formula & symmetry & case & theory & remark & isotropic ²⁹Si hyperfine coupling a [MHz] & axial ²⁹Si hyperfine coupling b (A∥ = a + 2b) [MHz] \\
\hline
Si & - & defect pair of a substitutional N atom and a lattice vacancy, charge 0, spin 1/2, about Cs symmetry, nucleus: Si with 4 Si at 2.35 to 2.36 Å, 5.88 Å from the atom with the most spin & DD-PBE0 on HSE06 geometries & the isotropic part lacks core polarization & -12.4 & -1.72 \\
4H-SiC & P6$_{3}$mc, #186 & interstitial Fe atom, 4H polytype, charge +1, spin 3/2, about C3v symmetry, nucleus: Si with 4 C at 1.81 to 2.01 Å and 1 Fe at 2.15 Å, 2.15 Å from the atom with the most spin, mean of 3 alike & DD-PBE0 on HSE06 geometries & the isotropic part lacks core polarization & 7.62 & -0.67 \\